Calculated properties

rMS-RPBEl predicts that the (10-10) surface of Y3PSe2 (P-3m1) (13.8 Å film) (remark: doubtful: it includes the strain energy of another functional's geometry) has an E$_{surf}$ of 1.00 J m⁻².

PBEsol predicts that the (010) surface plane of orthorhombic VMo$_2$ (Cmcm) (film thickness 13.0 Å) has an E$_{surf}$ of 3.18 J m⁻².

HSE06 gives the (001) surface plane of tetragonal ZrMnGe (I4/mmm) (film thickness 13.5 Å) (remark: doubtful: it includes the strain energy of another functional's geometry) an E$_{surf}$ of 1.88 J m⁻².

PET-MAD-S 1.6 (machine-learned potential) predicts that the (10$\bar{1}$1) surface plane of rhombohedral Pd$_2$Te$_3$ (R$\bar{3}$c) (film thickness 11.5 Å) has an E$_{surf}$ of 0.50 J m⁻².

HSE06 predicts that the (110) surface plane of tetragonal MgSc$_3$Ni$_2$ (P4/mmm) (film thickness 8.9 Å) (remark: doubtful: it includes the strain energy of another functional's geometry) has an E$_{surf}$ of 1.20 J m⁻².

HSEsol gives the (11$\bar{2}$0) surface plane of rhombohedral K$_4$NaAt$_5$ (R$\bar{3}$m) (film thickness 7.5 Å) (remark: doubtful: it includes the strain energy of another functional's geometry) an E$_{surf}$ of 0.18 J m⁻².

EAM (force field) gives the (010) surface plane of monoclinic Fe$_3$Pt$_2$Ni (C2/m) (film thickness 7.9 Å) an E$_{surf}$ of 2.57 J m⁻².

SOGGA predicts that the (100) surface plane of tetragonal BaAu$_2$BiSb (P4/nmm) (film thickness 4.9 Å) (remark: doubtful: it includes the strain energy of another functional's geometry) has an E$_{surf}$ of 0.60 J m⁻².

LDA predicts that the (11$\bar{2}$0) surface plane of hexagonal ScAuGa (P6$_3$/mmc) (film thickness 8.8 Å) (remark: doubtful: it includes the strain energy of another functional's geometry) has an E$_{surf}$ of 1.88 J m⁻².

PET-OMat-S (machine-learned potential) predicts that the (001) surface plane of orthorhombic FeCo$_6$Ni$_5$ (Immm) (film thickness 10.3 Å) has an E$_{surf}$ of 2.46 J m⁻².

r²SCAN predicts that the (100) surface plane of tetragonal Ti$_2$ZnSn (I4/mmm) (film thickness 6.0 Å) has an E$_{surf}$ of 1.48 J m⁻².

r²SCAN predicts that the (11-20) surface of alpha-Fe2O3 (R-3c) (4.7 Å film) has an E$_{surf}$ of 1.39 J m⁻². In the lab, Fe2O3 (haematite, R-3c) shows a mean surface energy of 1.357 J/m² (surface free energy in vacuo).

r²SCAN gives the (101) surface plane of tetragonal Ti$_4$PtZn (P4/mmm) (film thickness 8.9 Å) an E$_{surf}$ of 2.20 J m⁻².

HISS predicts that the (110) surface of Ti3Se4 (C2/m) (6.7 Å film) (remark: doubtful: it includes the strain energy of another functional's geometry) has an E$_{surf}$ of 0.71 J m⁻².

LDA gives the (110) surface plane of cubic InNiSb (F$\bar{4}$3m) (film thickness 10.9 Å) an E$_{surf}$ of 0.94 J m⁻².

r²SCAN predicts that the (110) surface plane of tetragonal Pd$_5$Ag$_4$Zn (P4/mmm) (film thickness 6.0 Å) has an E$_{surf}$ of 1.39 J m⁻².

N12 predicts that the (110) surface plane of orthorhombic Cd$_2$OSe (Cmc2$_1$) (film thickness 10.8 Å) (remark: doubtful: it includes the strain energy of another functional's geometry) has an E$_{surf}$ of 0.33 J m⁻².

HSE06 gives the (110) surface plane of tetragonal MgPt$_2$Al (P4/mmm) (film thickness 6.1 Å) (remark: doubtful: it includes the strain energy of another functional's geometry) an E$_{surf}$ of 1.59 J m⁻².

HISS predicts that the (10-10) surface of Zr3PtNi2Zn3 (P-62m) (12.0 Å film) (remark: doubtful: it includes the strain energy of another functional's geometry) has an E$_{surf}$ of 2.21 J m⁻².

r²SCAN predicts that the (110) surface plane of tetragonal Mg$_5$In$_4$Al (P4/mmm) (film thickness 9.0 Å) has an E$_{surf}$ of 0.67 J m⁻².

r²SCAN gives the (100) surface of NiS2 (Pnnm) (13.6 Å film) an E$_{surf}$ of 0.65 J m⁻².

r²SCAN predicts that the (100) surface plane of orthorhombic Sc$_2$Pt$_2$Ga (Immm) (film thickness 6.3 Å) has an E$_{surf}$ of 1.62 J m⁻².

MACE-MPA-0 (machine-learned potential) gives the (100) surface plane of tetragonal Cs$_3$TaO$_4$ (I$\bar{4}$2m) (film thickness 6.1 Å) an E$_{surf}$ of 0.27 J m⁻².

HSE06 gives the (100) surface plane of tetragonal NbMo (P4/nmm) (film thickness 4.5 Å) (remark: doubtful: it includes the strain energy of another functional's geometry) an E$_{surf}$ of 2.78 J m⁻².

HSE06 predicts that the (101) surface plane of tetragonal AgAlSe$_2$ (P4$_2$/m) (film thickness 8.6 Å) has an E$_{surf}$ of 0.32 J m⁻².

HSEsol+SOC gives the (100) surface of CdGeO3 perovskite (Pnma) (10.6 Å film) (remark: doubtful: it includes the strain energy of another functional's geometry) an E$_{surf}$ of 1.06 J m⁻².

PBEsol predicts that the (100) surface plane of monoclinic Zn$_4$Ga$_5$Al$_2$ (C2/m) (film thickness 10.4 Å) has an E$_{surf}$ of 0.61 J m⁻².

SevenNet-l3i5 (machine-learned potential) predicts that the (10-10) surface of HfV2B6 (P6/mmm) (18.2 Å film) has an E$_{surf}$ of 2.83 J m⁻².

r²SCAN predicts that the (100) surface plane of tetragonal LaIr$_2$GaGe (P4/nmm) (film thickness 8.4 Å) has an E$_{surf}$ of 1.44 J m⁻².

EAM (force field) gives the (110) surface plane of tetragonal Zr$_2$Cu (I4/mmm) (film thickness 6.8 Å) an E$_{surf}$ of 1.27 J m⁻².

PET-OMat-S (machine-learned potential) gives the (100) surface of ThCr2Si2-type TbFe2Ge2 (I4/mmm) (5.9 Å film) an E$_{surf}$ of 1.64 J m⁻².

BLYP gives the (100) surface plane of monoclinic Sr$_3$V$_2$O$_8$ (C2) (film thickness 8.7 Å) (remark: doubtful: it includes the strain energy of another functional's geometry) an E$_{surf}$ of 0.62 J m⁻².